First-principles data

BiSbSTeSe (space group Cm)
functional: HSE06+D3(BJ)
E$_{form}$: -0.29 eV per atom

Mg$_3$S$_2$Se (space group Cc)
functional: SCAN+rVV10
E$_{form}$: -1.60 eV per atom

IrPtSi$_2$ (space group Pmn2$_1$)
functional: HSE06
remark: doubtful: it includes the strain energy of another functional's geometry
E$_{form}$: -0.90 eV per atom

SrMgO$_2$ (space group I4$_1$/amd)
functional: PBEsol
E$_{form}$: -2.59 eV per atom

SrMgAuGa (space group R3m)
functional: LDA
E$_{form}$: -0.47 eV per atom

Sc$_3$Co$_2$Ga (space group P4/mmm)
functional: LDA
remark: doubtful: it includes the strain energy of another functional's geometry
E$_{form}$: -0.44 eV per atom

TaPt$_2$Ni (space group I$\bar{4}$m2)
functional: r2SCAN
E$_{form}$: -0.63 eV per atom

Al$_6$Pb$_5$ (space group R$\bar{3}$c)
functional: r2SCAN
E$_{form}$: 0.29 eV per atom

ordered In$_{0.75}$Ga$_{0.25}$ (space group I4/mmm)
functional: PET-OMat-S (machine-learned potential)
E$_{form}$: 0.01 eV per atom

IrCu5 (space group R32)
functional: HSE06
remark: doubtful: it includes the strain energy of another functional's geometry
E$_{form}$: 0.10 eV per atom

SrMg$_2$Sb$_2$O$_8$ (space group R$\bar{3}$)
functional: HSE06
remark: doubtful: it includes the strain energy of another functional's geometry
E$_{form}$: -2.00 eV per atom

La2Co8AlGa (space group Immm)
functional: r2SCAN
E$_{form}$: -0.14 eV per atom

Zr4PdHg (space group P4/mmm)
functional: r²SCAN+rVV10
E$_{form}$: -0.37 eV per atom

BaOCl (space group C2/m)
functional: rVV10
E$_{form}$: -2.42 eV per atom

alpha-magnesium sesquicarbide
functional: optB88-vdW
E$_{form}$: -0.03 eV per atom
observed: formation enthalpy 80 kJ/mol (298 K)

LaAuO$_3$ (space group P2$_1$/m)
functional: r²SCAN+D3(BJ)
remark: doubtful: it includes the strain energy of another functional's geometry
E$_{form}$: -2.08 eV per atom

BaSrAuZn (space group R3m)
functional: vdW-DF-cx
E$_{form}$: -0.44 eV per atom

Zn4TaNbN6 (space group Cm)
functional: PBEsol
E$_{form}$: -0.54 eV per atom

Ag$_2$Pd$_2$AuSn (space group P1)
functional: PET-OMat-S (machine-learned potential)
E$_{form}$: -0.21 eV per atom

RbLi2SbBr6 (space group R-3)
functional: SCAN+rVV10
E$_{form}$: -1.52 eV per atom

CsYTe$_2$ (space group R3m)
functional: PBEsol
E$_{form}$: -1.40 eV per atom

Ba4Ga3Si5 (space group P3m1)
functional: PET-OMat-S (machine-learned potential)
E$_{form}$: -0.42 eV per atom

YLuCo$_4$Ge$_4$ (space group Cmmm)
functional: PET-OMat-S (machine-learned potential)
E$_{form}$: -0.59 eV per atom

RbZnP (space group P4/nmm)
functional: PET-OMat-S (machine-learned potential)
E$_{form}$: -0.38 eV per atom

Au2CdSiSe2Te2 (space group C2)
functional: PBEsol
E$_{form}$: -0.13 eV per atom

Zn$_6$InSn (space group P$\bar{6}$m2)
functional: optB88-vdW
remark: doubtful: it includes the strain energy of another functional's geometry
E$_{form}$: 0.17 eV per atom

Ta$_3$Hg (space group Pm$\bar{3}$n)
functional: HSE06
E$_{form}$: 0.22 eV per atom

PbGe7 (space group R3)
functional: WC
remark: doubtful: it includes the strain energy of another functional's geometry
E$_{form}$: 0.17 eV per atom

ordered Sr$_{1.5}$Ca$_{0.5}$SO (space group P4/mmm)
functional: r2SCAN
E$_{form}$: -2.45 eV per atom

KAg$_2$Cl$_3$ (space group Immm)
functional: SevenNet-l3i5 (machine-learned potential)
E$_{form}$: -0.98 eV per atom

ordered InTe$_{0.25}$Se$_{0.25}$S$_{0.5}$ (space group R3m)
functional: r²SCAN+D4
remark: doubtful: it includes the strain energy of another functional's geometry
E$_{form}$: -0.62 eV per atom

YZrPt$_4$Al$_2$ (space group P$\bar{6}$m2)
functional: r2SCAN
E$_{form}$: -1.25 eV per atom